DFT results

* Mg3 Ni4 O24 Sc1 Ti8 in R$\bar{3}$, no. 148: DFT-r2SCAN ΔE$_f$ -2.87 eV atom⁻¹
* CaPaF6 in Fm-3m, (100) surface: DFT-r2SCAN E$_{surf}$ 0.31 J m⁻²
* Bi2 O4 Pb1 in P2, no. 3: DFT-HSE06 calculated band gap 2.66 eV
* Al1 Sc1 Y1 in Pnma, no. 62, spin-restricted: DFT-r2SCAN calculated band gap 0.00 eV